Computed values

Zn_Ga–Mg_Ga in β-Ga2O3 in #12 (charge 0, spin 1, on the Ga site with 4 O at a mean 1.84 Å and the Ga site with 6 O at a mean 2.00 Å, about C1 symmetry, nucleus: Ga with 4 O at 1.81 to 1.90 Å, 4.81 Å from the atom with the most spin) was studied in DD-PBE0 on HSE06 geometries (remark: the ground state is unsure), where its CQ(⁶⁹Ga) equals 30.3 MHz and its Voronoi atomic spin population ρ equals -0.006 electrons.
the aqueous cleavage of the Si-Si bond of SiH3-SiH3 (a cluster model of silicon) by F⁻ (2 further explicit waters, etchant at 1 mol/L, associative path) was studied in ωB97M-V/C-PCM//B3LYP-D4 (remark: this method missed its lab check; no saddle was found, so a constrained structure stands in for it; in ωB97M-V/SMD it lies below a neighboring minimum, so is no barrier from that side), where its G(TS2) − G(separated reactants) for the Si–Si bond-breaking step at 25 °C equals 61.7 kJ/mol.